Relaxed structures from a DFT study of Cu (Fm-3m); in shear on (111) along [1-10]

They can include metastable forms, forms that only their symmetry keeps from distorting, and reference structures, such as a clean host or a free molecule. Many lattices were held, and may come from another functional.

The crystal (Cu), relaxed in r2SCAN with its shear strain held at 1.4% and its other strains free:
{"group": "P-1", "cell": {"a": 2.515, "b": 2.52, "c": 2.526, "alpha": 119.74, "beta": 119.5, "gamma": 90.45}, "sites": [["Cu", "1a", 0, 0, 0]]}

The crystal (Cu), relaxed in r2SCAN with its shear strain held at 3.5% and its other strains free:
{"group": "P-1", "cell": {"a": 2.5, "b": 2.512, "c": 2.523, "alpha": 119.3, "beta": 118.68, "gamma": 91.36}, "sites": [["Cu", "1a", 0, 0, 0]]}

The crystal (Cu), relaxed in r2SCAN with its shear strain held at 7% and its other strains free:
{"group": "P-1", "cell": {"a": 2.481, "b": 2.5, "c": 2.514, "alpha": 118.45, "beta": 117.22, "gamma": 93.18}, "sites": [["Cu", "1a", 0, 0, 0]]}

The crystal (Cu), relaxed in r2SCAN with its shear strain held at 10.5% and its other strains free:
{"group": "P-1", "cell": {"a": 2.468, "b": 2.489, "c": 2.502, "alpha": 117.5, "beta": 115.66, "gamma": 95.38}, "sites": [["Cu", "1a", 0, 0, 0]]}

The crystal (Cu), relaxed in r2SCAN with its shear strain held at 14% and its other strains free:
{"group": "P-1", "cell": {"a": 2.461, "b": 2.481, "c": 2.49, "alpha": 116.45, "beta": 114.05, "gamma": 97.84}, "sites": [["Cu", "1a", 0, 0, 0]]}

The crystal (Cu), relaxed in r2SCAN with its shear strain held at 17.5% and its other strains free:
{"group": "P-1", "cell": {"a": 2.457, "b": 2.473, "c": 2.479, "alpha": 115.31, "beta": 112.47, "gamma": 100.48}, "sites": [["Cu", "1a", 0, 0, 0]]}

The crystal (Cu), relaxed in r2SCAN with its shear strain held at 12.25% and its other strains free:
{"group": "P-1", "cell": {"a": 2.464, "b": 2.485, "c": 2.496, "alpha": 116.98, "beta": 114.85, "gamma": 96.59}, "sites": [["Cu", "1a", 0, 0, 0]]}

The crystal (Cu), relaxed in PBEsol with its shear strain held at 1.4% and its other strains free:
{"group": "P-1", "cell": {"a": 2.508, "b": 2.513, "c": 2.519, "alpha": 119.75, "beta": 119.5, "gamma": 90.45}, "sites": [["Cu", "1a", 0, 0, 0]]}

The crystal (Cu), relaxed in PBEsol with its shear strain held at 3.5% and its other strains free:
{"group": "P-1", "cell": {"a": 2.493, "b": 2.505, "c": 2.516, "alpha": 119.33, "beta": 118.68, "gamma": 91.32}, "sites": [["Cu", "1a", 0, 0, 0]]}

The crystal (Cu), relaxed in PBEsol with its shear strain held at 7% and its other strains free:
{"group": "P-1", "cell": {"a": 2.473, "b": 2.493, "c": 2.507, "alpha": 118.5, "beta": 117.21, "gamma": 93.14}, "sites": [["Cu", "1a", 0, 0, 0]]}

The crystal (Cu), relaxed in PBEsol with its shear strain held at 10.5% and its other strains free:
{"group": "P-1", "cell": {"a": 2.461, "b": 2.483, "c": 2.496, "alpha": 117.59, "beta": 115.63, "gamma": 95.31}, "sites": [["Cu", "1a", 0, 0, 0]]}

The crystal (Cu), relaxed in PBEsol with its shear strain held at 14% and its other strains free:
{"group": "P-1", "cell": {"a": 2.453, "b": 2.474, "c": 2.483, "alpha": 116.6, "beta": 114.01, "gamma": 97.73}, "sites": [["Cu", "1a", 0, 0, 0]]}

The crystal (Cu), relaxed in PBEsol with its shear strain held at 17.5% and its other strains free:
{"group": "P-1", "cell": {"a": 2.45, "b": 2.466, "c": 2.472, "alpha": 115.5, "beta": 112.41, "gamma": 100.33}, "sites": [["Cu", "1a", 0, 0, 0]]}

The crystal (Cu), relaxed in PBEsol with its shear strain held at 12.25% and its other strains free:
{"group": "P-1", "cell": {"a": 2.456, "b": 2.478, "c": 2.489, "alpha": 117.09, "beta": 114.83, "gamma": 96.51}, "sites": [["Cu", "1a", 0, 0, 0]]}

The crystal (Cu), relaxed in RPBE with its shear strain held at 1.4% and its other strains free:
{"group": "P-1", "cell": {"a": 2.585, "b": 2.591, "c": 2.597, "alpha": 119.76, "beta": 119.5, "gamma": 90.45}, "sites": [["Cu", "1a", 0, 0, 0]]}

The crystal (Cu), relaxed in RPBE with its shear strain held at 3.5% and its other strains free:
{"group": "P-1", "cell": {"a": 2.57, "b": 2.583, "c": 2.594, "alpha": 119.34, "beta": 118.68, "gamma": 91.31}, "sites": [["Cu", "1a", 0, 0, 0]]}

The crystal (Cu), relaxed in RPBE with its shear strain held at 7% and its other strains free:
{"group": "P-1", "cell": {"a": 2.549, "b": 2.571, "c": 2.585, "alpha": 118.52, "beta": 117.2, "gamma": 93.12}, "sites": [["Cu", "1a", 0, 0, 0]]}

The crystal (Cu), relaxed in RPBE with its shear strain held at 10.5% and its other strains free:
{"group": "P-1", "cell": {"a": 2.536, "b": 2.56, "c": 2.573, "alpha": 117.63, "beta": 115.62, "gamma": 95.28}, "sites": [["Cu", "1a", 0, 0, 0]]}

The crystal (Cu), relaxed in RPBE with its shear strain held at 14% and its other strains free:
{"group": "P-1", "cell": {"a": 2.529, "b": 2.551, "c": 2.561, "alpha": 116.67, "beta": 113.99, "gamma": 97.67}, "sites": [["Cu", "1a", 0, 0, 0]]}

The crystal (Cu), relaxed in RPBE with its shear strain held at 17.5% and its other strains free:
{"group": "P-1", "cell": {"a": 2.526, "b": 2.544, "c": 2.549, "alpha": 115.64, "beta": 112.38, "gamma": 100.23}, "sites": [["Cu", "1a", 0, 0, 0]]}

The crystal (Cu), relaxed in RPBE with its shear strain held at 12.25% and its other strains free:
{"group": "P-1", "cell": {"a": 2.532, "b": 2.556, "c": 2.567, "alpha": 117.15, "beta": 114.81, "gamma": 96.45}, "sites": [["Cu", "1a", 0, 0, 0]]}
